{"compound": "monoclinic Ti3Bi4O12", "method": "DFT (r2SCAN)", "elastic constant (C44) [GPa]": 41.8, "elastic constant (C55) [GPa]": 59.9, "elastic constant (C66) [GPa]": 68.9, "elastic constant (C15) [GPa]": -12.7, "elastic constant (C25) [GPa]": 6.0, "elastic constant (C35) [GPa]": -0.8}
{"compound": "FeBiO3", "space_group": "R3m", "method": "PBEsol+U", "elastic constant (C11) [GPa]": 196, "elastic constant (C12) [GPa]": 92.7, "elastic constant (C13) [GPa]": 47.1, "elastic constant (C33) [GPa]": 160, "elastic constant (C44) [GPa]": 12.6, "elastic constant (C14) [GPa]": -21.8}
{"compound": "Li6AsS5I", "space_group": "Cc", "method": "DFT (r2SCAN)", "elastic constant (C46) [GPa]": -1.0}
{"compound": "Cd2Ge2As3P", "space_group": "C2", "method": "r2SCAN+rVV10 and r2SCAN", "elastic constant (C44) [GPa]": 41.8, "elastic constant (C55) [GPa]": 27.5, "elastic constant (C66) [GPa]": 45.0, "elastic constant (C15) [GPa]": -13.9, "elastic constant (C25) [GPa]": 1.4, "elastic constant (C35) [GPa]": 9.2}